Computed values

## AlLu₃O₆ in R3̄, no. 148, temperature: 300 K
DFT (r2SCAN) results
lattice contribution to the thermal conductivity parallel to a: 12 W m⁻¹ K⁻¹
κ_lat (b axis): 12 W m⁻¹ K⁻¹
c-axis phonon thermal conductivity kph: 11 W m⁻¹ K⁻¹

## B₂O₃-I, temperature: 300 K
DFT (r2SCAN) results
κL: 8.9 W m⁻¹ K⁻¹
lattice thermal conductivity κ_pure of isotopically pure material: 9.2 W m⁻¹ K⁻¹
κ_lat (grain size 100 nm): 7.3 W m⁻¹ K⁻¹
lattice thermal diffusivity (D_lat): 3.9 mm²/s
ρc_v: 2.25 MJ/(m³ K)
heat-capacity-weighted phonon–phonon linewidth in per cent of frequency: 1.1
expt.: B2O3 (amorphous): thermal conductivity = 0.58 W/(m K) (300 K)

## Pd₃Ca₂O₈ in C2/m, no. 12, temperature: 600 K
DFT (r2SCAN) results
lattice contribution to the thermal conductivity parallel to a: 5.5 W m⁻¹ K⁻¹
κ_lat (b axis): 10 W m⁻¹ K⁻¹
c-axis phonon thermal conductivity kph: 9.8 W m⁻¹ K⁻¹

## Sc₂Ba₃F₁₂ in P4/mbm, no. 127, temperature: 300 K
DFT (r2SCAN) results
κL: 1.9 W m⁻¹ K⁻¹
lattice thermal conductivity κ_pure of isotopically pure material: 1.9 W m⁻¹ K⁻¹
κ_lat (grain size 100 nm): 1.6 W m⁻¹ K⁻¹
lattice thermal diffusivity (D_lat): 0.77 mm²/s
ρc_v: 2.45 MJ/(m³ K)
heat-capacity-weighted phonon–phonon linewidth in per cent of frequency: 4.2

## ZnGeO₃ ilmenite, temperature: 600 K
DFT (r2SCAN) results
κL: 4.6 W m⁻¹ K⁻¹
lattice thermal conductivity κ_pure of isotopically pure material: 4.6 W m⁻¹ K⁻¹
κ_lat (grain size 100 nm): 3.7 W m⁻¹ K⁻¹
lattice thermal diffusivity (D_lat): 1.2 mm²/s
ρc_v: 3.85 MJ/(m³ K)
heat-capacity-weighted phonon–phonon linewidth in per cent of frequency: 4.1

## PbAlO₄B in Pnma, no. 62, temperature: 600 K
DFT (r2SCAN) results
κL: 2.7 W m⁻¹ K⁻¹
lattice thermal conductivity κ_pure of isotopically pure material: 2.8 W m⁻¹ K⁻¹
κ_lat (grain size 100 nm): 2.3 W m⁻¹ K⁻¹
lattice thermal diffusivity (D_lat): 0.89 mm²/s
ρc_v: 3.08 MJ/(m³ K)
heat-capacity-weighted phonon–phonon linewidth in per cent of frequency: 3.6

## CoNiLa₂O₆ in R3̄, no. 148, temperature: 600 K
r²SCAN+U results
κL: 1.9 W m⁻¹ K⁻¹
lattice thermal conductivity κ_pure of isotopically pure material: 1.9 W m⁻¹ K⁻¹
κ_lat (grain size 100 nm): 1.8 W m⁻¹ K⁻¹
lattice thermal diffusivity (D_lat): 0.55 mm²/s
ρc_v: 3.42 MJ/(m³ K)
heat-capacity-weighted phonon–phonon linewidth in per cent of frequency: 6.9

## WMgO₄ in P2/c, no. 13, temperature: 600 K
DFT (r2SCAN) results
lattice contribution to the thermal conductivity parallel to a: 3.9 W m⁻¹ K⁻¹
κ_lat (b axis): 3.0 W m⁻¹ K⁻¹
c-axis phonon thermal conductivity kph: 3.4 W m⁻¹ K⁻¹

## AlGaCu₂Se₄ in I4̄, no. 82, temperature: 300 K
DFT (r2SCAN) results
lattice contribution to the thermal conductivity parallel to a: 6.7 W m⁻¹ K⁻¹
κ_lat (b axis): 6.7 W m⁻¹ K⁻¹
c-axis phonon thermal conductivity kph: 6.8 W m⁻¹ K⁻¹

## BiLaSrBaO₆ in Pc, no. 7, temperature: 300 K
DFT (r2SCAN) results
lattice contribution to the thermal conductivity parallel to a: 1.2 W m⁻¹ K⁻¹
κ_lat (b axis): 1.3 W m⁻¹ K⁻¹
c-axis phonon thermal conductivity kph: 1.2 W m⁻¹ K⁻¹

## GaNi₂SbO₆ in R3, no. 146, temperature: 600 K
r²SCAN+U results
lattice contribution to the thermal conductivity parallel to a: 6.1 W m⁻¹ K⁻¹
κ_lat (b axis): 6.1 W m⁻¹ K⁻¹
c-axis phonon thermal conductivity kph: 6.4 W m⁻¹ K⁻¹

## TiMnTeO₆ in P3̄1c, no. 163, temperature: 300 K
r²SCAN+U results
κL: 5.4 W m⁻¹ K⁻¹
lattice thermal conductivity κ_pure of isotopically pure material: 5.5 W m⁻¹ K⁻¹
κ_lat (grain size 100 nm): 4.0 W m⁻¹ K⁻¹
lattice thermal diffusivity (D_lat): 2.1 mm²/s
ρc_v: 2.61 MJ/(m³ K)
heat-capacity-weighted phonon–phonon linewidth in per cent of frequency: 2.0

## CoBa₂F₆ in Cmce, no. 64, temperature: 300 K
r²SCAN+U results
lattice contribution to the thermal conductivity parallel to a: 2.5 W m⁻¹ K⁻¹
κ_lat (b axis): 2.6 W m⁻¹ K⁻¹
c-axis phonon thermal conductivity kph: 2.5 W m⁻¹ K⁻¹

## SnMg₄Si in R3̄m, no. 166, temperature: 300 K
DFT (r2SCAN) results
κL: 5.2 W m⁻¹ K⁻¹
lattice thermal conductivity κ_pure of isotopically pure material: 5.4 W m⁻¹ K⁻¹
κ_lat (grain size 100 nm): 3.5 W m⁻¹ K⁻¹
lattice thermal diffusivity (D_lat): 3.2 mm²/s
ρc_v: 1.63 MJ/(m³ K)
heat-capacity-weighted phonon–phonon linewidth in per cent of frequency: 1.5
expt.: Mg2Si0.5Sn0.5 (alloy, Fm-3m): thermal conductivity = 1.9 W/(m K) (298 K, lattice part)

## Cu2InGaSe4 in I-42m, at 300 K
DFT (r2SCAN) results
lattice contribution to the thermal conductivity parallel to a: 7.2 W m⁻¹ K⁻¹
κ_lat (b axis): 7.2 W m⁻¹ K⁻¹
c-axis phonon thermal conductivity kph: 6.3 W m⁻¹ K⁻¹

## VIn₂MgO₆ in P1, no. 1, temperature: 300 K
r²SCAN+U results
κL: 7.7 W m⁻¹ K⁻¹
lattice thermal conductivity κ_pure of isotopically pure material: 7.8 W m⁻¹ K⁻¹
κ_lat (grain size 100 nm): 4.3 W m⁻¹ K⁻¹
lattice thermal diffusivity (D_lat): 2.7 mm²/s
ρc_v: 2.83 MJ/(m³ K)
heat-capacity-weighted phonon–phonon linewidth in per cent of frequency: 2.1

## Sn₂OF₅ in C2/m, no. 12, temperature: 300 K
DFT (r2SCAN) results
lattice contribution to the thermal conductivity parallel to a: 1.4 W m⁻¹ K⁻¹
κ_lat (b axis): 1.5 W m⁻¹ K⁻¹
c-axis phonon thermal conductivity kph: 1.1 W m⁻¹ K⁻¹

## MnCaGe in P4/nmm, no. 129, temperature: 300 K
DFT (r2SCAN) results
lattice contribution to the thermal conductivity parallel to a: 7.8 W m⁻¹ K⁻¹
κ_lat (b axis): 7.8 W m⁻¹ K⁻¹
c-axis phonon thermal conductivity kph: 4.7 W m⁻¹ K⁻¹

## AlScCO in P6₃mc, no. 186, temperature: 300 K
DFT (r2SCAN) results
κL: 26 W m⁻¹ K⁻¹
lattice thermal conductivity κ_pure of isotopically pure material: 26 W m⁻¹ K⁻¹
κ_lat (grain size 100 nm): 15 W m⁻¹ K⁻¹
lattice thermal diffusivity (D_lat): 10 mm²/s
ρc_v: 2.53 MJ/(m³ K)
heat-capacity-weighted phonon–phonon linewidth in per cent of frequency: 0.93

## MnPrGeO₅ in P1̄, no. 2, temperature: 600 K
r²SCAN+U results
lattice contribution to the thermal conductivity parallel to a: 2.5 W m⁻¹ K⁻¹
κ_lat (b axis): 2.8 W m⁻¹ K⁻¹
c-axis phonon thermal conductivity kph: 3.0 W m⁻¹ K⁻¹

## Ce₂BaO₄ in Pnma, no. 62, temperature: 300 K
r²SCAN+U results
κL: 2.6 W m⁻¹ K⁻¹
lattice thermal conductivity κ_pure of isotopically pure material: 2.6 W m⁻¹ K⁻¹
κ_lat (grain size 100 nm): 2.1 W m⁻¹ K⁻¹
lattice thermal diffusivity (D_lat): 1.2 mm²/s
ρc_v: 2.11 MJ/(m³ K)
heat-capacity-weighted phonon–phonon linewidth in per cent of frequency: 3.7

## triclinic NiBiO₃, temperature: 600 K
r²SCAN+U results
lattice contribution to the thermal conductivity parallel to a: 1.9 W m⁻¹ K⁻¹
κ_lat (b axis): 1.7 W m⁻¹ K⁻¹
c-axis phonon thermal conductivity kph: 1.7 W m⁻¹ K⁻¹

## Fe₂Fr₃Cl₉ in P6₃/mmc, no. 194, temperature: 300 K
r²SCAN+U+rVV10 results
lattice contribution to the thermal conductivity parallel to a: 0.67 W m⁻¹ K⁻¹
κ_lat (b axis): 0.67 W m⁻¹ K⁻¹
c-axis phonon thermal conductivity kph: 0.59 W m⁻¹ K⁻¹

## CuF₃ in P6₃22, no. 182, temperature: 600 K
DFT (r2SCAN) results
lattice contribution to the thermal conductivity parallel to a: 5.8 W m⁻¹ K⁻¹
κ_lat (b axis): 5.8 W m⁻¹ K⁻¹
c-axis phonon thermal conductivity kph: 9.6 W m⁻¹ K⁻¹

## Nb₂Cu₃O₈ in P1̄, no. 2, temperature: 600 K
DFT (r2SCAN) results
κL: 3.7 W m⁻¹ K⁻¹
lattice thermal conductivity κ_pure of isotopically pure material: 3.8 W m⁻¹ K⁻¹
κ_lat (grain size 100 nm): 3.1 W m⁻¹ K⁻¹
lattice thermal diffusivity (D_lat): 1.1 mm²/s
ρc_v: 3.34 MJ/(m³ K)
heat-capacity-weighted phonon–phonon linewidth in per cent of frequency: 5.2

## Sn₂SrBa₃ in Ibam, no. 72, temperature: 300 K
DFT (r2SCAN) results
lattice contribution to the thermal conductivity parallel to a: 0.65 W m⁻¹ K⁻¹
κ_lat (b axis): 0.71 W m⁻¹ K⁻¹
c-axis phonon thermal conductivity kph: 0.74 W m⁻¹ K⁻¹

## Al₂Ba₃F₁₂ in Pnnm, no. 58, temperature: 300 K
DFT (r2SCAN) results
lattice contribution to the thermal conductivity parallel to a: 0.83 W m⁻¹ K⁻¹
κ_lat (b axis): 0.82 W m⁻¹ K⁻¹
c-axis phonon thermal conductivity kph: 1.2 W m⁻¹ K⁻¹

## RhAsS in P2₁3, no. 198, temperature: 600 K
DFT (r2SCAN) results
κL: 13 W m⁻¹ K⁻¹
lattice thermal conductivity κ_pure of isotopically pure material: 13 W m⁻¹ K⁻¹
κ_lat (grain size 100 nm): 8.1 W m⁻¹ K⁻¹
lattice thermal diffusivity (D_lat): 5.5 mm²/s
ρc_v: 2.46 MJ/(m³ K)
heat-capacity-weighted phonon–phonon linewidth in per cent of frequency: 0.64

## Cs3AlGe2O7 in C2/c, at 300 K
DFT (r2SCAN) results
κL: 1.0 W m⁻¹ K⁻¹
lattice thermal conductivity κ_pure of isotopically pure material: 1.0 W m⁻¹ K⁻¹
κ_lat (grain size 100 nm): 0.88 W m⁻¹ K⁻¹
lattice thermal diffusivity (D_lat): 0.62 mm²/s
ρc_v: 1.63 MJ/(m³ K)
heat-capacity-weighted phonon–phonon linewidth in per cent of frequency: 4.1

## NbOF₃ in Aem2, no. 39, temperature: 300 K
r²SCAN+rVV10 results
κL: 4.0 W m⁻¹ K⁻¹
lattice thermal conductivity κ_pure of isotopically pure material: 4.0 W m⁻¹ K⁻¹
κ_lat (grain size 100 nm): 3.6 W m⁻¹ K⁻¹
lattice thermal diffusivity (D_lat): 1.5 mm²/s
ρc_v: 2.59 MJ/(m³ K)
heat-capacity-weighted phonon–phonon linewidth in per cent of frequency: 3.7

## SnRb₄O₄ in P1̄, no. 2, temperature: 300 K
DFT (r2SCAN) results
lattice contribution to the thermal conductivity parallel to a: 0.90 W m⁻¹ K⁻¹
κ_lat (b axis): 0.73 W m⁻¹ K⁻¹
c-axis phonon thermal conductivity kph: 0.81 W m⁻¹ K⁻¹

## MgP₂ in P4₃2₁2, no. 96, temperature: 600 K
DFT (r2SCAN) results
lattice contribution to the thermal conductivity parallel to a: 5.5 W m⁻¹ K⁻¹
κ_lat (b axis): 5.5 W m⁻¹ K⁻¹
c-axis phonon thermal conductivity kph: 3.8 W m⁻¹ K⁻¹